| Crystal | Case | Method | Remark | ΔE_rxn per molecule (vs uncoated surface + gas, negative if favourable) [eV] |
|---|---|---|---|---|
| pristine Cu(111) | ordered monolayer of the amine C4H11N (R-NH2 → RNH2*, R = butyl), grafting density 5.21 molecules/nm², 2 per simulation cell | BEEF-vdW on rev-vdW-DF2 geometries | not checked against measurements; not every molecule is bonded to the surface | -0.57 |